Simulation summary

Formula; Symmetry; System; Theory; Remark; Result
HfV3O8; P-4m2; -; GGA-PBE; -; net magnetization 0.25 μB per atom
orthorhombic silver tin antimonide Ag12Sn3Sb; Pmm2; +1.5% uniaxial strain parallel to [100]; GGA-PBEsol; -; "a-axis length 4.824 Å; unit cell dimension b 5.937 Å; unit-cell parameter c 10.24 Å; mass density 10.04 g cm⁻³; average distance from each atom to its closest neighbor 2.915 Å; minimum first-shell distance around Sb 2.961 Å"
hexagonal lanthanum aluminum arsenide La2AlAs3; P-6m2; at p = 2 GPa; PET-OMAD-S (machine-learned potential); -; atomic volume 24.7 Å³/atom
Mo3P; I-42m; -; GGA-PBE; -; near-Fermi-level density of states (DOS, window half-width ≈ 0.4 eV) 0.713 states/eV per atom
monoclinic cobalt platinum nickel germanide CoPt2NiGe4; Pm; -1.6% uniaxial strain parallel to [100]; PET-OMat-S (machine-learned potential); -; atomic volume 15.2 Å³/atom
tin copper oxide SnCuO2; -; nanosheet; PBE+D3(BJ); doubtful; workfunction 5.05 eV
tetragonal sodium rhenium oxide NaReO4; I41/a; under biaxial strain of +1.2% in the (001) plane; r2SCAN+rVV10; -; calculated band gap 3.87 eV
InGa2BN4; Cm; at 10 GPa; PBE+D3(BJ); -; electron band mass 0.22 m₀
tetragonal Ti-Ni-Cu-Al compound TiNiCu2Al8; P422; under biaxial strain of +2.4% in the (110) plane; GGA-PBEsol; -; "a-axis length 6.055 Å; unit-cell parameter c 5.063 Å; mass density 4.026 g cm⁻³; average distance from each atom to its closest neighbor 2.532 Å; minimum first-shell distance around Cu 2.496 Å; longest Cu–X distance (X = first-shell neighbor) 2.631 Å"
rhombohedral ScSb3Se2Te4; R3m; -; SevenNet-0+D3(BJ) (machine-learned potential); -; atomic volume 28.8 Å³/atom
monoclinic zirconium niobium ruthenium silicide ZrNbRu2Si2; Pm; under biaxial strain of +1% in the (010) plane; r²SCAN; -; "longest Si–X distance (X = first-shell neighbor) 2.790 Å; strain perpendicular to the (010) plane -1.274 %"
monoclinic InBPAs; Pm; -; LDA; -; atomic volume 18.4 Å³/atom